We ran r2SCAN+D3(BJ) on trigonal InGaSeTe (space group P3m1) (-1.5% biaxial strain in the (0001) plane) and found that its calculated Eg (direct) is 0.651 eV.
When CdAs2 (space group I4122) (-2.25% uniaxial strain along [110]) is calculated with r2SCAN+D4, the calculated Eg (direct) is 1.137 eV.
When trigonal KPbIrH6 (potassium lead iridium hydride) (space group P3m1) is calculated with DFT-PBEsol, the calculated Eg (direct) is 2.133 eV.
When SrAg2Te2 (space group P-3m1) is calculated with DFT-HSE06, the calculated Eg (direct) is 1.718 eV and the hole effective mass (harmonic mean over directions) is 0.259 m_e.